compound; symmetry; theory; remark; alloy formation enthalpy from the P4̄2m parent compounds LiIn₅S₄Se₄ and LiAl₅S₄Se₄ [meV per atom]
tetragonal Al₄InLiS₄Se₄; P4̄2m; MS2; doubtful: it includes the strain energy of another functional's geometry; -9.031